ordered Mg0.75Cd0.25O (Pm, monoclinic) by HSE06@PBE -> computed electronic band gap 3.25 eV
CuInSSe (R3m, rhombohedral), Cu_i^{0}, 28-atom simulation cell, with respect to the elemental phases by BLYP (remark: doubtful: it includes the strain energy of another functional's geometry) -> ΔEf 1.59 eV
NiAgIn (P3m1, trigonal) by r²SCAN -> E_form 0.02 eV per atom
HfPtS4 (P2/m), sheet, 3 layers by HSE (remark: doubtful: the cells may differ in a second way, such as a distortion that only some of them made, so their differences needn't come from the stated change) -> ionisation energy 6.49 eV